Computed values

Within LAK, TaSiGe (Fmm2) is found to have a density of states within about 0.4 eV of the Fermi energy of 0.251 states/eV per atom. Within DFT (PBEsol), tetragonal RuIr4Co3 (110) (#123) (7.5 Å film) is found to have a total magnetic moment per atom of 0.51 μ_B/atom. Within optB88-vdW, SrLa2InN (P4/mmm) is found to have a density of states within about 0.4 eV of the Fermi energy of 0.618 states/eV per atom. A gallium-for-zinc substitution in monoclinic Mg5Ag5Zn2 (#12) (1 in 6) was studied in SevenNet-0 (machine-learned potential), where its ΔE_sub equals -0.23 eV. Within rev-vdW-DF2, triclinic Ta9As2Te16 (#1) (far pair) is found to have a density of states within about 0.4 eV of the Fermi energy of 0.427 states/eV per atom. Within HSE06 hybrid DFT, orthorhombic Nb3WMo2 (100) (#65) (9.0 Å film) (remark: doubtful: the cells may differ in a second way, such as a distortion that only some of them made, so their differences needn't come from the stated change) is found to have a WF of 4.55 eV. Within r2SCAN meta-GGA, a neutral vacant antimony site (site 3 of 4) in trigonal In2AlAsSb2 (#156) (36-atom cell) is found to have an avg. 1NN radial relaxation around the defect (+ outward, − inward) of -0.474 angstrom and a maximum atomic displacement in the host lattice of 1.461 angstrom. Within r²SCAN+rVV10, a neutral vacant oxygen site (2-fold site) in orthorhombic PbHfO3 (#46) (30-atom cell, from the pure elements) is found to have an energy of formation of 5.58 eV. Within r²SCAN+SOC, hexagonal Sc3Zr (#187) (remark: doubtful: it includes the strain energy of another functional's geometry) is found to have an E_form of 0.00 eV per atom. tetragonal scheelite BiVO4 (I41/a) was studied in optB88-vdW (remark: doubtful: it includes the strain energy of another functional's geometry), where its E_form equals -2.23 eV per atom. Neutral antisite titanium on the tantalum sublattice (site 1 of 2) in tetragonal Ti3Ta2Ru4Co (#99) (40-atom cell) was studied in r2SCAN meta-GGA, where its avg. 1NN radial relaxation around the defect (+ outward, − inward) equals -0.036 angstrom and its maximum atomic displacement in the host lattice equals 0.107 angstrom. Within HSE06 hybrid DFT, an indium-for-silver substitution in tetragonal BaLa3Ag4 (#123) (1 in 16) is found to have a ΔE_sub of -0.79 eV.